r2SCAN on HSE06 geometries predicts that the Zn-Li pair (Zn_Ga–Liᵢ) in monoclinic Ga₂O₃ (charge +2, spin 1, on the Ga site with 4 O at a mean 1.84 Å, about Cs symmetry, nucleus: Li with 4 O at 1.87 to 1.97 Å, 1 Zn at 2.50 Å and 1 Ga at 2.51 Å, part of the defect, 1.89 Å from the atom with the most spin) has a contact hyperfine coupling to the lithium-7 nucleus of -1.91 MHz, an axial component b of the ⁷Li hyperfine tensor (A∥ = A_iso + 2b) of 2.01 MHz, a ⁷Li quadrupole coupling constant (QCC) of 0.17 MHz and a ∫(ρ↑ − ρ↓) dV over the atom's Voronoi cell of 0.003 electrons. PBEsol on HSE06 geometries gives the Ge-Li pair (GeGa–LiGa) in wurtzite GaN (charge 0, spin 1/2, about Cs symmetry, nucleus: Li with 3 N at 1.95 to 2.01 Å, part of the defect, 2.43 Å from the atom with the most spin) a contact hyperfine coupling to the lithium-7 nucleus of -3.17 MHz, an axial component b of the ⁷Li hyperfine tensor (A∥ = A_iso + 2b) of 1.64 MHz, a ⁷Li quadrupole coupling constant (QCC) of -0.31 MHz and a ∫(ρ↑ − ρ↓) dV over the atom's Voronoi cell of 0.018 electrons. DD-PBE0 on HSE06 geometries gives C on N's site next to Li on Al's site in wurtzite AlN (P63mc) (charge 0, spin 1/2, about Cs symmetry, nucleus: Li with 3 N at 1.89 to 2.00 Å, part of the defect, 3.36 Å from the atom with the most spin) (remark: this charge is never the stable one) a contact hyperfine coupling to the lithium-7 nucleus of 0.06 MHz, an axial component b of the ⁷Li hyperfine tensor (A∥ = A_iso + 2b) of 0.57 MHz, a ⁷Li quadrupole coupling constant (QCC) of -0.50 MHz and a ∫(ρ↑ − ρ↓) dV over the atom's Voronoi cell of 0.000 electrons. HSE06 gives a Li-on-Ga substitution (LiGa) in 3C-GaP (charge -1, spin 1/2, about C3v symmetry, nucleus: Li with 4 P at 2.33 to 2.54 Å, part of the defect, 2.54 Å from the atom with the most spin) a contact hyperfine coupling to the lithium-7 nucleus of -3.43 MHz, an axial component b of the ⁷Li hyperfine tensor (A∥ = A_iso + 2b) of 2.24 MHz, a ⁷Li quadrupole coupling constant (QCC) of -0.18 MHz, a ∫(ρ↑ − ρ↓) dV over the atom's Voronoi cell of 0.059 electrons and a site-projected net spin of p character (PAW sphere) of 0.004 electrons.